CuHg2AlS4 [I-42m], at the lattice parameters of CuHg2AlSe4 by HLE17 → theoretical electronic band gap 0.56 eV
P2S3 [Pmn21] by optB88-vdW → lowest optical phonon frequency at Γ (imaginary shown as negative) 58.30 cm-1
RuCo2GeSi2 [P4mm] by HSE06 → density of states within about 0.2 eV of the Fermi energy 0.152 states/eV per atom, spin polarization near the Fermi level 15.04 %, G_VRH 58.96 GPa, modulus of elasticity (Hill average) 162.3 GPa, elastic stiffness constant C11 379.4 GPa, elastic stiffness constant C12 120.0 GPa
VCrTi2Ta2C6 [C2] by r2SCAN (remark: doubtful: the cell and its end members may not have kept one structure) → alloy formation enthalpy from the Imm2 parent compounds VTiTaC3 and CrTiTaC3 0.463 meV/atom
In2Ga5Sb4As3 [Cm] by r2SCAN (remark: doubtful: the gap is so narrow that the bands may be crossed or inverted) → theoretical lowest direct bandgap 0.138 eV
CaPdAl6 [P4/mmm], under biaxial strain of -0.8% in the (001) plane by r2SCAN → out-of-plane strain ε_⊥ for the (001) orientation 0.911 %
CdAl4As4Se [R3m] by r2SCAN+D3(BJ) → directionally averaged hole effective mass (harmonic mean) 0.305 m0
In2S [R-3m] by PBEsol → cell volume per atom 24.3 Å^3/atom
tetragonal PbTiO3, ε_[100] = -1%, uniaxial by mBEEF → E(ε) − E(0) 0.672 meV/atom, σ (uniaxial, tension positive) -1.349 GPa
IrRhZnAl [F-43m] by LAK → density of states within about 0.2 eV of the Fermi energy 0.232 states/eV per atom, average band velocity magnitude at E_F 9.900 10⁵ m/s
orthorhombic BaGeO3 by r2SCAN → theoretical electronic band gap 4.38 eV
Nb2Ag [I4/mmm] by BEEF-vdW → density of states within about 0.2 eV of the Fermi energy 0.752 states/eV per atom
Ti4TaRh3 [P4/mmm] by SG4 → theoretical electronic band gap 0.00 eV
Nb2Ni [I4/mcm] by PBEsol (remark: without LO-TO splitting) → highest-frequency Γ mode without LO–TO splitting 318 cm-1
Sr2SiO4 [I4/mmm] by HSE06 → cell volume per atom 12.0 Å^3/atom
TiNiCuAl [F-43m], under biaxial strain of -0.5% in the (001) plane by EAM (force field) → cell volume per atom 14.2 Å^3/atom
In3Ga5P2As6 [R3m], under +1.2% shear between [1-100] and [0001] by r2SCAN (remark: without LO-TO splitting) → highest-frequency Γ mode without LO–TO splitting 363 cm-1
Li3PTe4 [I-42m] by r2SCAN+D3(BJ) → total (electronic + ionic) dielectric constant 8.7
Ba2AuO2Cl [R-3m], under biaxial strain of +2% in the (11-20) plane, other dimensions fixed by r2SCAN → lowest optical phonon frequency at Γ (imaginary shown as negative) 39.22 cm-1, average ε_∞ 3.397, long-wavelength refractive index n_∞ averaged over polarisation directions 1.843
Sb2SSe2 [C2/m] by optB88-vdW → cell volume per atom 26.7 Å^3/atom
YHAt2 [P63/mmc] by rVV10 → formation energy -1.17 eV per atom
ordered AlZr0.5Ti0.5 [P4mm] by PET-OMAD-S (machine-learned potential) → cell volume per atom 17.6 Å^3/atom
KSrBiBr6 [P312] by HSE06 → cell volume per atom 40.7 Å^3/atom
InGaAsBi [P3m1] by r2SCAN+SOC → cell volume per atom 30.3 Å^3/atom
Ag2NaAsSe4 [I-4] by HSEsol → theoretical lowest direct bandgap 1.270 eV
full-Heusler TaFe2Al [Fm-3m], at 4 GPa by r2SCAN (remark: without LO-TO splitting) → highest-frequency Γ mode without LO–TO splitting 358 cm-1
VTi2W3 [P4/mmm] by MACE-MPA-0 (machine-learned potential) → bulk modulus 180 GPa
LaCuBi2 [P4/nmm] by HSE06 → formation energy -0.71 eV per atom
LuHf2NbO8 [I-4] by PBEsol → lowest optical phonon frequency at Γ (imaginary shown as negative) 86.68 cm-1, average ε_∞ 5.268, long-wavelength refractive index n_∞ averaged over polarisation directions 2.295, birefringence n_∥ − n_⊥ relative to the optic axis -0.078
Ru2Ni3 [C2/m] by r2SCAN → theoretical electronic band gap 0.00 eV
MoSi [Pm-3m] by HSE06 → formation energy -0.02 eV per atom
CsLiMgO2 [C2/m] by PBEsol → formation energy -1.94 eV per atom